Simulation summary

CoFe4Si, (101)-oriented slab, about 11 Å thick (on the ordered crystal's own axes) by PBEsol+DMFT => max. long-lived d moment (PM state) 2.728 μ_B, largest instantaneous d-shell moment m_inst 2.883 μ_B